First-principles data

BaSrAuP (F-43m) | GGA-PBEsol | hole mass (harmonic mean over directions): 0.222 m_e | shear modulus (Hill average): 26.04 GPa | Young's modulus (Hill average): 65.96 GPa | elastic constant C11: 94.65 GPa | elastic constant C12: 23.28 GPa
Cs2La2ZnCdSe6 (Amm2) | WC | hole mass (harmonic mean over directions): 0.624 m_e